Calculated properties

compound & space group & functional & static dielectric constant κ \\
\hline
PtCdF$_6$ & R$\bar{3}$, no. 148 & DFT (PBEsol) & 5 \\
Ba$_2$CN$_2$Br$_2$ & C2/m, no. 12 & SG4 & 8 \\